Formula; Space group; System; Method; Remark; Surface energy [J/m²]; measured
PtPdSi2; Pmc2_1; (010) face, d_slab = 18.2 Å; PBE; -; 1.90; -
MnP-type NiSi; Pnma; (100) face, d_slab = 7.8 Å; PBE; -; 2.09; -
VW2N3; Amm2; (010) face, d_slab = 8.5 Å; PET-OMat-S (machine-learned potential); -; 2.18; -
GaAl2As2Sb; Cm; (010) face, d_slab = 6.3 Å; PBE; -; 0.62; -
wurtzite GaP; P63mc; (11-20) surface, 5.7 Å film; MACE-MPA-0 (machine-learned potential); -; 0.65; GaP (F-43m): surface energy 1.5 J/m² (single crystal, (110) face, indentation bend fracture)
cubic Na2S; -; (110) face, d_slab = 13.9 Å; MACE-MPA-0+D3(BJ) (machine-learned potential); -; 0.64; -
ordered In0.6Ga0.4As; Cm; (11-20) face, d_slab = 8.4 Å; r²SCAN; -; 0.56; -
VPt3; Pm-3m; (111) face, d_slab = 9.0 Å; LDA (VWN); doubtful: it includes the strain energy of another functional's geometry; 2.23; -
HfZrO4; Cmmm; (010) surface, 3.5 Å film; PET-OMat-S (machine-learned potential); -; 1.79; -
WC-type TaC; -; (11-20) face, d_slab = 7.6 Å; PBE; doubtful: it includes the strain energy of another functional's geometry; 2.55; TaC (phase not stated): mean surface energy 1.29 J/m² (1373 K)
ordered ScTa0.5Nb0.5O4; Immm; (001) face, d_slab = 3.4 Å; r²SCAN; -; 1.07; -
HfZrTiN3; Imm2; (010) surface, 6.7 Å film; SevenNet-l3i5 (machine-learned potential); -; 1.45; -
rock-salt TiC; Fm-3m; (001) face, d_slab = 10.7 Å; WC; doubtful: it includes the strain energy of another functional's geometry; 1.90; TiC (Fm-3m): mean surface energy 1.19 J/m² (polycrystal)
ordered Zr0.25Ti1.75N; Amm2; (010) face, d_slab = 7.0 Å; r²SCAN; -; 2.42; -
HfTa3; Cmmm; (010) face, d_slab = 11.8 Å; WC; doubtful: it includes the strain energy of another functional's geometry; 2.21; -
Cs4PBr; R-3m; (11-20) surface, 15.6 Å film; PBE; -; 0.11; -